DFT results

amorphous In-Ga-Zn oxide (In:Ga:Zn = 2:3:1), O atom (bonded to 1 In, 1 Ga and 1 Zn at 1.81 to 2.13 Å), defect-free, quenched sample 7 by HSE06 on r²SCAN geometries (remark: such values missed their lab check; a learned potential made the glass) → ¹⁷O NMR quadrupolar coupling parameter C_Q 5.65 MHz
scandium trialuminide (Al3Sc) (Pm-3m), L1_2 structure, at 4 GPa hydrostatic pressure, uniaxial tension along [100], other stresses relaxed, stress and strain measured from the pressurized state by DFT (r2SCAN) (remark: past the first instability in r2SCAN) → lowest phonon frequency at 15% tensile strain (small-supercell wavevectors, translational modes excluded, negative if imaginary) -1.17 THz, lowest phonon frequency at 25% tensile strain (small-supercell wavevectors, translational modes excluded, negative if imaginary) -5.11 THz
initially clean Cu(111) with 1.5 O atoms added per nm², recoil ejection of CuO from the surface, kick along the outward normal to the group CuO as a whole with ligands that it shared with its neighbours, which has 9 Cu-Cu and 2 O-Cu bonds to the surface and whose Cu lies 1.09 Å below the highest atom, 0.66 nm² cell at 0 K by r²SCAN+rVV10 on r²SCAN geometries (remark: the same calculation in r2SCAN missed its lab check on differences between elements' cohesive energies) → energy required to fully detach neutral CuO without re-optimisation of either fragment 6.70 eV
CoCl adsorbed on Al/Co-terminated CoAl(110) precovered with 6.6 H per nm², 0.91 nm² cell by rev-vdW-DF2 → shortest Co(adsorbate)–Co(surface) bond length 2.25 angstrom, shortest Co–Al bond length between adsorbate and surface 2.58 angstrom, length of the Co–Cl bond in the adsorbed state 2.09 angstrom
nitrided SiO2 on 4H-SiC(11-20), Si atom (bonded to 1 H at 1.43 Å and 3 O at 1.61 to 1.63 Å; bonded to the added H; 1.5 Å into the amorphous SiO2 from the interface) at interstitial H (charge -1; 2.4 Å into the amorphous SiO2 from the interface) in a stack by PBEsol ΔSCF on HSE06 geometries (remark: atoms' shifts narrowly missed their lab check; one small model of the interface; the frozen core made Si's shifts 12% too large in test molecules; includes this model's interface dipole) → Si 2p core-level shift (CLS) referenced to the average binding energy inside the 4H-SiC with the defect absent 1.24 eV, Si 2p core-level shift in the initial-state approximation, relative to the average for atoms inside the 4H-SiC in the absence of the defect 0.08 eV, total minus initial-state Si 2p core-level shift, both referenced to the mean line inside defect-free 4H-SiC 1.16 eV
ditungsten carbide (W2C) (P-31m), vacancy-mediated beryllium diffusion, on the W sublattice, in a pair with one W vacancy by DFT (r2SCAN) → QTAIM charge of Be in the ground-state configuration 1.63 e, magnetic moment of the beryllium atom in the minimum-energy configuration 0 μ_B, ΔV_rel (ground state) -8.5 Å^3, shortest Be–C interatomic distance in the most stable configuration 1.91 angstrom
amorphous In-Ga-Zn-O (In:Ga:Zn = 1:1:2), O atom (neighbours Zn at 1.95 Å (which has 4 O), In at 2.12 Å (6 O), In at 2.14 Å (5 O), In at 2.29 Å (6 O)), pristine, quenched model 7, 1 eV broadening, energies calibrated against the measured ZnO peak by r²SCAN with half a core hole (remark: not checked against measurements; a learned potential made the glass) → absolute height of the 1st of 4 peaks in the oxygen K-edge absorption spectrum 0.84 Mb, oxygen K-edge photoabsorption cross section at peak 2 of 4 0.91 Mb, O K-edge XANES intensity at the top of peak 3 of 4 (as a cross section) 0.78 Mb, oxygen K-edge X-ray absorption cross section at peak 4 of 4 0.83 Mb
ZB gallium arsenide, (Cu_Ga + B_Ga) complex, charge 0, atom: B with 4 As at 2.13 to 2.18 Å, part of the defect by r²SCAN ΔSCF (remark: such values missed their lab check, which had only other elements; the ground state's spin is unsure; one k-point can split like atoms by about 0.3 eV; less sure, as charge may have moved towards the hole) → B 1s BE shift referenced to the boron-on-gallium defect with charge 0 -0.22 eV, final-state contribution to the B 1s core-level shift relative to B on the Ga site in charge state 0 -0.01 eV